Task: estimate the r2SCAN result for the (101) face of Hf4BN2 (space group C2/m).
Answer: surface energy 1.92 J m-2

Q: What does PBEsol give for the (311) face of LiIn (space group Fd-3m)?
A: The surface energy is 0.71 J m-2.

Q: What does r2SCAN give for the (231) face of Ta4Os (space group I4/m)?
A: The surface energy is 3.17 J m-2.

Q: What does r2SCAN give for the (211) face of CaMg4Au2 (space group P42/mnm)?
A: The surface energy is 0.83 J m-2.